Computed values

Within r2SCAN+rVV10, InCl (space group P4/nmm) is found to have a computed smallest valence-to-conduction band separation at the same k-point of 1.83 eV.

Within r²SCAN, the (121) facet of marcasite-type OsN2 is found to have a specific surface energy of 1.82 J m⁻².

Within HSE06, BiSF (space group R-3m) is found to have a computed smallest valence-to-conduction band separation at the same k-point of 1.93 eV.

Within r²SCAN, SmNi2Sb2 (space group P4/nmm) is found to have a formation energy of -0.66 eV atom⁻¹.

The (111) surface of SnS2 (space group Fd-3m) was studied in HSE06, with the vacuum from r2SCAN+rVV10, where its ionisation potential at the HSE06 level equals 6.71 eV and its EA (HSE06, most stable surface) equals 4.69 eV. Experimentally, SnS2 (P-3m1) has an ionisation energy of 6.44 eV (single crystal, 300 K, slight surface contamination, possible band bending, XPS) and an electron affinity of 4.16 eV (single crystal, 300 K, slight surface contamination, possible band bending, XPS and IPES).

Within r2SCAN+rVV10, LiNiGa2 (space group Fm-3m) is found to have an average volume per atom of 12.3 Å^3/atom.

Si: silicon with 1 C, 1 P and 1 H added, and 1 Si removed, in charge state +2, structure 48bf93 was studied in r²SCAN, where its energy relative to the starting structure equals -2.52 eV.

Within HSE06 with charge correction, and PBE+U band edges corrected to HSE06, Al15Ga21N36 containing the Ba–S defect complex is found to have an E_t − E_v of 1.486 eV and an emission energy of 2.04 eV.

Within r²SCAN, Na4Y3InO8 (space group C2) is found to have a shallow-donor binding energy in the hydrogenic effective-mass approximation of 45.12 meV, a donor Bohr radius of 11.2 Å and a static permittivity ε_s in the screened Coulomb potential of a point charge of 14.1.

defect chalcopyrite CdGa2S4 was studied in HSE06, where its computed band gap equals 3.37 eV. When CdGa2S4 (I-4) is measured, the band gap is 3.44 eV (single crystal, photoelectric measurements).

MoC/HfO2 (1.8 nm)/SiO2 (0.4 nm) with 3 N in the oxygen plane and 4 Re in the contact plane was studied in VASP (PBE), where its threshold voltage V_th equals -0.0619 V, its log₁₀ of the leakage current density through the gate stack equals -0.639 A/cm² and its EWF equals 4.13 eV.

Within PBE, RhBe (space group Pm-3m) is found to have a calculated density of 8.65 g/cc, a cohesive energy of the solid of 5.33 eV atom⁻¹ and a Fermi-level density of states of 0.70 per eV per atom. Experiment gives it a density of 9.036 g/cm³ (X-ray density).

GaHf11N12 (space group P-6m2) was studied in r²SCAN, where its net magnetization equals 0.00 μB per atom.

Within HSE06+D3, YBi2O4F (space group R-3m) is found to have a net magnetization of 0.00 μB per atom.

Within PBEsol, NdVO4 (space group I4_1/amd) (remark: 4f moments left out) is found to have a net magnetization of 0.00 μB per atom.

Within PBE, LiYSn (space group F-43m) is found to have a formation energy of -0.47 eV atom⁻¹.

Within a learned potential, which relaxed it where DFT didn't, ZnTa2O6 (space group P-31m) is found to have a relaxed volume (MLIP only) of 11.49 Å^3/atom, an E_form (relaxed and evaluated with an ML potential) of -2.742 eV atom⁻¹ and an E_hull (ML potential only, no DFT relaxation) of 92 meV per atom.

Within DD-r2SCANH with spin-orbit coupling, BaTa2O3(AsO4)2 (space group R-3c) is found to have a computed band gap of 6.25 eV.

NiOsIr2 (space group P4/mmm) was studied in r²SCAN, where its net magnetization equals 0.23 μB per atom.

Within PBE, Pd grown at 0.1 ML/s on Pd(100) held at 480 K is found to have a diffusion barrier on the terrace of 0.730 eV.

Ga- and Sn-doped SiGe (30% Ge, [Ga] = 10^19.5 cm⁻³, [Sn] = 10^20 cm⁻³) grown at 900 °C was studied in VASP (PBEsol with hybrid band edges), where its log10 p (cm^-3) equals 19.50, its acceptor binding energy equals 0.0326 eV, its log₁₀ of the concentration of compensating charges in cm⁻³ equals 13.5 and its supersaturation Δμ equals -0.110 eV.

SmMgNi4 (space group F-43m) was studied in r²SCAN, where its formation energy equals -0.31 eV atom⁻¹.

Within r2SCAN+rVV10, Cs2K2Pt2B (space group I4/mmm) is found to have a computed band gap of 0.00 eV.

Ac2ZnGeO6 (space group Fm-3m) was studied in r²SCAN, where its average volume per atom equals 12.4 Å^3/atom.

The (20-1) surface of Hf3Cu4Sn4 (space group C2/m) was studied in r²SCAN (remark: on (20−1), nearest to Hf and Sn), where its r²SCAN barrier height ΔE‡ for dissociating adsorbed NH3 equals 1.20 eV and its NH3 dissociation TS energy (r2SCAN) equals -0.30 eV.

CsSr2Nb3O10 (space group P4/mmm) was studied in DD-r2SCANH with spin-orbit coupling, where its difference between the lowest direct and fundamental band gaps (E_dir − E_g) in DD-r2SCANH equals 0.43 eV.

Within r2SCAN+rVV10, MgZn2F6 (space group P-31m) is found to have an average volume per atom of 10.9 Å^3/atom.

Within PBEsol, ThCoSn (space group Pnma) is found to have a net magnetization of 0.00 μB per atom.

Within r2SCAN+rVV10, CaBe2As2 (space group I4/mmm) is found to have a calculated density of 4.02 g/cc and a cohesive energy of the solid of 3.91 eV atom⁻¹.

Within r²SCAN, HfCu4Al8 (space group I4/mmm) is found to have an average volume per atom of 14.4 Å^3/atom.

Within r2SCAN+rVV10, CaZnSe2 (space group P-4m2) is found to have an average volume per atom of 23.4 Å^3/atom.

SiBr4 was studied in our DFT code (PBE-D3), where its E_latt equals 62.2 kJ/mol, its molar specific volume equals 102 cm³/mol and its calculated density equals 3.41 g/cc.